Computed values

[r²SCAN] Fe₆Ti₅Hf [Cmmm]: distance between the nearest titanium and iron atoms = 2.53 Å, distance between the nearest hafnium and iron atoms = 2.60 Å
[r2SCAN+rVV10] C₈H₁₈Cd₂Cl₄N₂O₆ [P2₁/c]: distance between the nearest cadmium and chlorine atoms = 2.55 Å
[r²SCAN] Zn₃Ag₈Ca₃ [Immm]: distance between the nearest silver and zinc atoms = 2.57 Å, distance between the nearest calcium and silver atoms = 3.16 Å
[r²SCAN] In₂Pt₂Pd₅ [C2/m]: distance between the nearest palladium and indium atoms = 2.70 Å, distance between the nearest platinum and indium atoms = 2.72 Å